First-principles data

compound; space group; system; method; result
TaNbC; -; (11-20) film, about 9 Å thick, with Hf for the outermost Ta; PBEsol; "average nearest-neighbour interatomic distance 2.118 Å; out-of-plane distance between the outermost atoms 7.805 Å; minimum distance d_min from a substitution site to any atom in the rest of the slab 2.153 Å"
Ge5STe4 (010); Cm; 6.1 Å thick; LDA; "average nearest-neighbour interatomic distance 2.577 Å; film thickness measured between the outermost atomic centers 4.092 Å; minimum nearest-neighbour distance 2.218 Å"
B27 TiSi (001); -; 19.9 Å thick; PBEsol; "average nearest-neighbour interatomic distance 2.457 Å; film thickness measured between the outermost atomic centers 19.03 Å; minimum nearest-neighbour distance 2.368 Å"
Rb2LiRhCl6; P-3m1; (10-10) surface, 11.9 Å film; PBEsol; "average nearest-neighbour interatomic distance 2.547 Å; film thickness measured between the outermost atomic centers 9.825 Å; minimum nearest-neighbour distance 2.342 Å"
2H-SnS2; P-3m1; sheet, 3-layer slab; rVV10; "average nearest-neighbour interatomic distance 2.622 Å; out-of-plane distance between the outermost atoms 14.69 Å; mean interlayer distance 5.852 Å"
Ti2CSi; Imm2; (100) surface, 4.4 Å film; PBEsol; "average nearest-neighbour interatomic distance 2.099 Å; film thickness measured between the outermost atomic centers 3.276 Å; minimum nearest-neighbour distance 1.924 Å"
Nb2TaN3 (010); Amm2; 5.9 Å thick; PBEsol; "average nearest-neighbour interatomic distance 2.102 Å; film thickness measured between the outermost atomic centers 4.245 Å; minimum nearest-neighbour distance 2.038 Å"
Ru2TaTi (110); Fm-3m; 6.6 Å thick; PBE; "average nearest-neighbour interatomic distance 2.648 Å; film thickness measured between the outermost atomic centers 4.562 Å; minimum nearest-neighbour distance 2.580 Å"